First-principles data

1. cubic Fe5Hf (space group F-43m): DFT (PBEsol) lowest optical-branch frequency at the BZ center (negative for an imaginary mode) 167.8 cm^-1
2. YRh3P (space group I4mm): r2SCAN meta-GGA K_0 182 GPa
3. orthorhombic CaLi2Cl2Br2 (space group Cmmm): DFT (PBEsol) volume 23.1 Å3/atom
4. monoclinic ordered Sr0.5Ca2.5Ga2As4 (space group C2): HISS volume 24.8 Å3/atom
5. orthorhombic B3N2P (space group Imm2), -1.5% (100) biaxial strain: r2SCAN meta-GGA longest B–neighbour distance in the first coordination sphere 1.663 Å, lattice strain Δd/d_0 of the (100) planes 0.435 %
6. rhombohedral Al3MoHf2 (space group R-3m): DFT-LDA density of electronic states g(E) within roughly 0.2 eV on either side of the Fermi level 0.694 states/eV per atom
7. orthorhombic ordered CsYMg0.5Cd0.5Se3 (space group Amm2), keeping the Cs2Y2MgZnSe6 lattice: DFT (PBEsol) (remark: without LO-TO splitting) top zone-centre optical mode 337 cm^-1
8. CaYCuAl (space group F-43m): r²SCAN+rVV10 volume 22.9 Å3/atom
9. Pb3SnO (space group Pm-3m), on the lattice of Ca3SnO: DFT-LDA theoretical band gap 0.00 eV
10. NaBaSeF (space group P4/nmm): r2SCAN meta-GGA (remark: doubtful) birefringence (n_e − n_o) -0.085
11. hexagonal SnZn2Ba2As (space group P-6m2): r2SCAN meta-GGA formation energy from the elements -0.70 eV atom⁻¹
12. trigonal ordered Ba0.5Sr0.5AlGaO4 (space group P-3), -0.5% (0001) biaxial strain: HSE06 hybrid DFT theoretical minimum direct energy gap 5.438 eV
13. tetragonal PtCuMo (space group I4mm): DFT (PBEsol) (remark: doubtful) c-axis Drude plasma frequency 4.231 eV
14. rhombohedral Hf2InC (hafnium indium carbide) (space group R-3m): SCAN+rVV10 volume 17.1 Å3/atom
15. cubic Na3VO4 (sodium orthovanadate) (space group P-43m): vdW-DF theoretical band gap 3.73 eV
16. rhombohedral Zr5TiC3 (space group R3): SevenNet-0 (machine-learned potential) K_0 119 GPa
17. Cd2HgS3 (space group P63mc): r2SCAN meta-GGA lowest optical-branch frequency at the BZ center (negative for an imaginary mode) 18.99 cm^-1, directionally averaged lattice thermal conductivity κ_L at room temperature 2.342 W m⁻¹ K⁻¹, lattice thermal conductivity perpendicular to the c axis at room temperature 2.768 W m⁻¹ K⁻¹, κ_ph ∥ c at room temperature 1.488 W m⁻¹ K⁻¹, κ_l,avg (300 K, no isotope scattering) 2.388 W m⁻¹ K⁻¹
18. monoclinic NaGeH (space group P21/m): AM05 formation energy from the elements -0.09 eV atom⁻¹
19. orthorhombic MoNb5 (space group Cmmm), uniaxial [010] strain of -3.6%: r2SCAN meta-GGA theoretical band gap 0.00 eV
20. rhombohedral CuCrSe2 (copper chromium diselenide) (space group R3m), at 15 gigapascals: DFT-LDA magnetization M 0.70 μ_B/atom
21. tetragonal Ga3N2P (space group I-4m2): N12 volume 13.7 Å3/atom
22. monoclinic ZnW (space group P21/m): r²SCAN-L density of electronic states g(E) within roughly 0.2 eV on either side of the Fermi level 0.314 states/eV per atom
23. V2Zn5Fe (space group C222): DFT (PBEsol) (remark: doubtful: it relaxed to a cell whose proportions differ from the given one's by over 8%) lowest optical-branch frequency at the BZ center (negative for an imaginary mode) 49.61 cm^-1
24. rhombohedral ordered Mg0.25Cd0.75S0.5Se0.5 (space group R3m): PET-OMat-S (machine-learned potential) K_0 49 GPa